Computed values

We ran r2SCAN on a P-for-Se substitution (P_Se) in Ca4N2Se (Cmcm) (1 in 4) and found that its lattice constant a is 3.690 Å, its cell length b is 12.28 Å, its c-axis lattice parameter is 12.20 Å, its avg. dopant–NN distance (8 neighbors) is 3.010 Å and its relative change in mean atomic volume is -0.571 %.
When a neutral native Pb interstitial (Pb_i) in RuCoPbO6 (P312) (27-atom cell) is calculated with optB86b-vdW, the DOS within ~0.4 eV of E_F is 0.514 states/eV per atom, the spin polarisation in the vicinity of the Fermi level is 0.14 %, the total spin moment m_s of the cell is 3.303 μ_B and the largest atomic spin magnetic moment is 0.701 μ_B.
When a Rh-for-Sn substitution (Rh_Sn) in 1T-SnSe2 (P-3m1) (1 in 9) is calculated with r²SCAN+D3(BJ), the lattice constant a is 3.829 Å, the c-axis lattice parameter is 5.955 Å, the avg. dopant–NN distance (6 neighbors) is 2.508 Å and the relative change in mean atomic volume is -4.164 %.
We ran r²SCAN+rVV10 on AgHg2AlS4 (I-42m) and found that its computed largest gap near E_F is 0.878 eV and its computed occupied-unoccupied gap is 0.878 eV.
When Ca3TaN3(001) (Cmcm) (7.6 Å film) is calculated with HSE06, the computed E_g is 0.46 eV.
When a sheet of TiMn2S6 is calculated with r²SCAN+rVV10, the largest atomic spin magnetic moment is 3.082 μ_B.
When a Ge-for-Si substitution (Ge_Si) (site 2 of 2) in PdSi3P4 (I-42m) (1 in 12) is calculated with MACE-MPA-0+D3(BJ) (machine-learned potential), the substitutional energy is 0.37 eV.
When a Cu-for-Au substitution (Cu_Au) in LaYAuSi3 (Fmmm) (1 in 4) is calculated with HSE06, the substitutional energy is 0.47 eV.
When Ti substituting for Nb (11-fold site) in Nb5Si3 (Fmmm) (1 in 20) is calculated with PET-OMAD-S (machine-learned potential), the substitutional energy is -0.22 eV.
We ran r2SCAN on a neutral Ca vacancy (V_Ca) (next to 9 Ca and 3 Mg) in Ca5Mg (P-62m) (36-atom cell, Mg-rich) and found that its defect formation energy is 0.96 eV.
When the (110) surface of TaO2 (I41/a) (10.2 Å film) is calculated with PBEsol, the electron work function is 3.74 eV.
When a neutral vanadium vacancy (Vac_V) in alpha-PbBiVO5 (32-atom cell) is calculated with BEEF-vdW, the total spin moment m_s of the cell is 1 μ_B and the largest atomic spin magnetic moment is 0.330 μ_B.
When a neutral Nb vacancy (site 3 of 4) in TaNb3P4 (P1) (32-atom cell, from the pure elements) is calculated with HSE06 (remark: doubtful: it includes the strain energy of another functional's geometry), the defect formation energy is 5.38 eV.
We ran PBEsol on CoPt2Cu2 (R-3m) and found that its magnetic moment per atom is 0.43 Bohr magnetons per atom.
When a Sn-for-Al substitution (Sn_Al) (15-fold site) in Nb3CrAl2C2 (P3m1) (1 in 8) is calculated with r2SCAN, the lattice constant a is 3.067 Å, the c-axis lattice parameter is 13.60 Å, the avg. dopant–NN distance (15 neighbors) is 3.049 Å and the relative change in mean atomic volume is 1.147 %.
We ran PBEsol on an In-for-Si substitution (In_Si) in CsCl-type FeSi (1 in 16) (remark: doubtful: the average over energy may be far from the value at the Fermi level itself, and can even change the other way) and found that its DOS within ~0.4 eV of E_F is 0.330 states/eV per atom.